Computed values

[DFT-r2SCAN] TaCrNi [Amm2, #38]: shortest Cr–Cr distance = 2.34 Å, shortest Ni–Ni distance = 2.36 Å, Cr–Ni nearest-neighbor distance = 2.39 Å, Ta–Ni nearest-neighbor distance = 2.81 Å
[DFT-r2SCAN] TaRhPt2 [Amm2, #38]: Rh–Pt nearest-neighbor distance = 2.75 Å, Ta–Pt nearest-neighbor distance = 2.75 Å
[r2SCAN+rVV10] C5H6N2O2S [P-1, #2]: H–N nearest-neighbor distance = 1.02 Å, C–H nearest-neighbor distance = 1.08 Å, C–N nearest-neighbor distance = 1.33 Å, shortest C–C distance = 1.39 Å, O–S nearest-neighbor distance = 1.44 Å
[DFT-r2SCAN] GaHf3N2 [P6_3/mmc, #194]: Hf–N nearest-neighbor distance = 2.24 Å, Ga–Hf nearest-neighbor distance = 2.86 Å
[DFT-r2SCAN] Rb3RuH7 [Fmm2, #42]: Ru–H nearest-neighbor distance = 1.64 Å, Rb–H nearest-neighbor distance = 2.71 Å
[DFT-r2SCAN] Sc4MgPdAl2 [R-3m, #166]: Sc–Pd nearest-neighbor distance = 2.77 Å, Sc–Al nearest-neighbor distance = 2.87 Å, Sc–Mg nearest-neighbor distance = 3.02 Å
[DFT-r2SCAN] Ca5Au2N4 [P4/ncc, #130]: Au–N nearest-neighbor distance = 2.08 Å, Ca–N nearest-neighbor distance = 2.36 Å
[r2SCAN+rVV10] TlIrOCl4 [C2/m, #12]: Ir–O nearest-neighbor distance = 1.85 Å, Ir–Cl nearest-neighbor distance = 2.34 Å, Tl–Cl nearest-neighbor distance = 3.11 Å
[DFT-r2SCAN] HfCoC [P-62m, #189]: Co–C nearest-neighbor distance = 2.16 Å, Hf–C nearest-neighbor distance = 2.43 Å
[DFT-r2SCAN] Hf5Rh6In [Immm, #71]: Hf–Rh nearest-neighbor distance = 2.76 Å, Rh–In nearest-neighbor distance = 2.85 Å
[r2SCAN+rVV10] C7H5IO [P2_12_12_1, #19]: C–H nearest-neighbor distance = 1.08 Å, C–O nearest-neighbor distance = 1.22 Å, shortest C–C distance = 1.38 Å, C–I nearest-neighbor distance = 2.11 Å
[r2SCAN+rVV10] CsKPuBr6 [P-31c, #163]: Pu–Br nearest-neighbor distance = 2.76 Å, K–Br nearest-neighbor distance = 3.27 Å, Cs–Br nearest-neighbor distance = 3.54 Å